Simulation summary

Q: What does r2SCAN give for a single F atom inserted into amorphous Ta$_{50}$N$_{32}$O$_{18}$ (highest transition state along the easiest infinite diffusion path in a single cell, Ta neighbor distances 2.00/2.12/2.19 Å) (remark: a learned potential made the glass; no mode is imaginary here, as the unstable one also moves the host)?
A: The fluorine vibrational wavenumber in the fixed host (lowest of three modes) is 154 cm-1, the vibrational wavenumber of F in the frozen host (intermediate of three modes) is 382 cm-1 and the F vib. freq. (highest of 3, fixed host) is 584 cm-1.

Q: What does rev-vdW-DF2 give for F in a subsurface interstitial site below the mixed Ru–Si terminated (110) face of RuSi in the CsCl structure (most stable subsurface site at depths of 2.15 to 4.3 Å, 1.4 F per nm²)?
A: The ν$_{min}$(F) (lowest of 3 modes, fixed host) is 273 cm-1, the F local vibrational mode (LVM) frequency, middle of three, host frozen is 292 cm-1 and the frozen-host frequency of the hardest of the three vibrational modes of the fluorine atom is 628 cm-1.

Task: estimate the r2SCAN result for an extra F atom in amorphous Ta50Si20N30 (in one cell, at the highest saddle of the easiest endless path, with nearby atoms Ta 2.11, Ta 2.17, N 2.31, N 2.37, Ta 2.40, Ta 2.48, Ta 2.65 Å away) (remark: a learned potential made the glass; no mode is imaginary here, as the unstable one also moves the host).
Answer: fluorine vibrational wavenumber in the fixed host (lowest of three modes) 178 cm-1, vibrational wavenumber of F in the frozen host (intermediate of three modes) 335 cm-1 and F vib. freq. (highest of 3, fixed host) 455 cm-1

Task: estimate the rev-vdW-DF2 result for F_ad on the (10$\bar{1}$0) face of Ru (1.4 F atoms per nm², energetically preferred site).
Answer: ν$_{min}$(F) (lowest of 3 modes, fixed host) 102 cm-1, F local vibrational mode (LVM) frequency, middle of three, host frozen 184 cm-1 and frozen-host frequency of the hardest of the three vibrational modes of the fluorine atom 388 cm-1